DFT-r2SCAN run on C11b FeAl₂ finished: magnetic moment increase Δμ/μ under 1% tensile volumetric strain = 6.83 %
r2SCAN+U run on copper ruthenium oxide (CuRu₃O₈) (Cmmm) finished: magnetic moment increase Δμ/μ under 1% tensile volumetric strain = 2.05 %